| crystal | symmetry | theory | formation energy [eV per atom] |
|---|---|---|---|
| MoGaGe2 | #136 | DFT-r2SCAN | -0.02 |
| FeBeGe | #107 | DFT-r2SCAN | 0.07 |